Computed values

amorphous ternary oxide containing gallium and zinc in a mole ratio of 1 to 1, O atom (neighbours Ga at 1.88 Å (which has 4 O), Zn at 1.97 Å (4 O), Ga at 2.00 Å (6 O)), melt-quench model no. 7, without defects by HSE06 ΔSCF on r2SCAN geometries (remark: not checked against measurements; a learned potential made the glass) → O 1s XPS binding energy shift vs. the mean over O atoms in the defect-free film -0.11 eV
amorphous oxide with a metal composition of In:Ga:Zn = 1:3:6, O atom (neighbours Ga at 1.87 Å (which has 5 O), Zn at 1.87 Å (4 O), Zn at 2.00 Å (5 O); 3.89 Å from the defect) at an O vacancy holding one H (charge -1; as H on metal; the missing O was bonded to 1 In, 1 Ga and 2 Zn; nearest metals Zn at 1.5 Å, Ga at 1.7 Å, Zn at 2.0 Å, In at 2.6 Å and Ga at 3.5 Å) by LAK ΔSCF on r2SCAN geometries (remark: not checked against measurements; a learned potential made the glass; metals trap two of the electrons, and in HSE06 such forms are almost never as stable as charge +1; without the cell's charged background, about 0.2 eV higher per unit of positive charge) → O 1s XPS binding energy shift vs. the mean over O atoms in the defect-free film -0.35 eV
amorphous InGaZnO4, O atom (neighbours Ga at 1.92 Å (which has 4 O), In at 2.12 Å (5 O), Zn at 2.19 Å (4 O), In at 2.29 Å (4 O); 2.54 Å from the defect) at an O vacancy holding one H (charge -1; as H on metal; the missing O was bonded to 3 In and 1 Zn; nearest metals In at 1.7 Å, Zn at 1.7 Å, In at 2.1 Å, In at 2.5 Å and Ga at 3.6 Å) by LAK ΔSCF on r2SCAN geometries (remark: not checked against measurements; a learned potential made the glass; it may ionize in a larger cell; metals trap two of the electrons, and in HSE06 such forms are almost never as stable as charge +1; without the cell's charged background, about 0.2 eV higher per unit of positive charge) → O 1s XPS binding energy shift vs. the mean over O atoms in the defect-free film 0.16 eV
model 2 of the HfO₂/SiO₂/Si(001) stack, O atom (bonded to 2 Si at 1.63 to 1.64 Å with an angle of 151°; 2.0 Å from the defect's centre; 0.1 Å into the Si from the Si/SiO2 interface at the channel's lower face) at a Si dangling bond (backed by two Si and one O) with added F (charge 0; at the Si/SiO2 interface at the channel's lower face) in a stack by r2SCAN ΔSCF on HSE06 geometries (remark: atoms' shifts narrowly missed their lab check; one small model of the interface; includes this model's interface dipole) → shift in the oxygen 1s binding energy from its average in the interior of the amorphous SiO₂ on the channel's upper face in the structure without the defect -1.25 eV
wurtzite BeO [P63mc], Li on Be's site, charge -1, atom: O with 3 Be at 1.58 Å and 1 Li at 1.81 Å, 1.8 Å from the defect by PBEsol ΔSCF on r2SCAN geometries (remark: such values missed their lab check) → ΔBE(O 1s) vs. defect-free bulk -1.46 eV
baddeleyite-type hafnium(IV) oxide, oxygen vacancy defect adjacent to niobium incorporated on the hafnium sublattice, charge +1, on the O site with 4 Hf at 2.14 to 2.25 Å, atom: O with 1 Nb at 1.93 Å and 2 Hf at 2.13 to 2.19 Å, 1.9 Å from the defect by PBEsol ΔSCF on r2SCAN geometries (remark: such values missed their lab check) → O 1s binding energy shift with respect to the corresponding site in the pristine bulk 0.58 eV, O 1s core-level binding energy shift relative to the average over O sites in the perfect crystal 0.34 eV
La₂O₃(0001) (hexagonal, hydroxylated, 10.0 OH/nm²), surface O atom (bonded to 2 La, and to Hf of the adsorbate; 0.2 Å below the adsorbate-free surface's top heavy atom) beside the adsorbed product of the step O-H* + Hf(NEtMe)4 → O-Hf(NEtMe)3* + HNEtMe, adsorbate coverage of 0.83 per nm² by PBEsol ΔSCF on r2SCAN+rVV10 geometries (remark: its lab check passed, but had no case like this; one of several forms of this termination; the surface is metastable, as it has a lower form; the substrate's O line converged slowly; the product may have lower forms; a little less sure, as it converged slowly) → oxygen 1s core-electron binding energy shift (ΔCEBE) from the same level in the substrate 0.53 eV
amorphous HfO2 on amorphous Al2O3, O atom (bonded to 3 Al at 1.76 to 1.79 Å; 4.6 Å from the defect's centre; 3.4 Å into the amorphous Al2O3 from the interface) at an O vacancy (charge 0; 5.1 Å into the amorphous Al2O3 from the interface) in a stack by PBEsol ΔSCF on HSE06 geometries (remark: atoms' shifts narrowly missed their lab check; one small model of the interface) → O 1s core-level shift relative to the same atom in the defect-free structure -0.15 eV, initial-state contribution to the O 1s core-level shift relative to the same atom without the defect -0.19 eV, final-state component of the O 1s CLS vs. the same atom in the defect-free cell 0.04 eV
amorphous ternary oxide containing gallium and zinc in a mole ratio of 1 to 5, O atom (of a hydroxyl; neighbours Zn at 2.00 Å (which has 4 O), Zn at 2.01 Å (4 O), Zn at 2.04 Å (4 O); H at 0.975 Å; 0.98 Å from the defect) at interstitial H (charge -1; as a hydroxyl; nearest metals Zn at 2.2 Å, Zn at 2.4 Å, Zn at 2.4 Å, Zn at 2.4 Å and Zn at 2.8 Å) by r2SCAN ΔSCF (remark: a learned potential made the glass; it may ionize in a larger cell; metals trap two of the electrons, and in HSE06 such forms are almost never as stable as charge +1; includes a lasting rearrangement of the glass; without the cell's charged background, about 0.2 eV higher per unit of positive charge) → O 1s XPS binding energy shift vs. the mean over O atoms in the defect-free film 1.76 eV
nitrided SiO₂ layer on the basal faces of 4H-SiC, O atom (bonded to 2 Si at 1.63 to 1.64 Å with an angle of 127°; 2.4 Å from the defect's centre; 2.3 Å into the amorphous SiO2 from the interface at the C face (000-1) of 4H-SiC) at an O vacancy (charge 0; 1.5 Å into the amorphous SiO2 from the interface at the C face (000-1) of 4H-SiC) in a stack by r2SCAN ΔSCF on HSE06 geometries (remark: atoms' shifts narrowly missed their lab check; one small model of the interface) → E_B − ⟨E_B⟩ for O 1s (average taken inside the amorphous SiO₂ without the defect) -0.41 eV
bilayer of a-HfO₂ on top of a-SiO₂, O atom (bonded to 1 H at 0.97 Å and 3 Hf at 2.18 to 2.33 Å; bonded to the added H; 3.2 Å into the amorphous HfO2 from the interface) at interstitial H (charge +1; 4.0 Å into the amorphous HfO2 from the interface) in a stack by HSE06 ΔSCF (remark: atoms' shifts narrowly missed their lab check; one small model of the interface; includes a wider rearrangement of the stack) → O 1s core-level shift relative to the same atom in the defect-free structure 2.34 eV
amorphous ternary oxide containing indium and zinc in a mole ratio of 1 to 5, O atom (of a hydroxyl; neighbours Zn at 1.99 Å (which has 5 O), Zn at 2.03 Å (4 O), Zn at 2.15 Å (5 O); H at 0.967 Å; 0.97 Å from the defect) at interstitial H (charge +1; as a hydroxyl; nearest metals Zn at 2.2 Å, Zn at 2.3 Å, Zn at 2.5 Å, Zn at 2.8 Å and Zn at 2.9 Å) by HSE06 ΔSCF on r2SCAN geometries (remark: a learned potential made the glass; without the cell's charged background, about 0.2 eV higher per unit of positive charge) → O 1s XPS binding energy shift vs. the mean over O atoms in the defect-free film 1.71 eV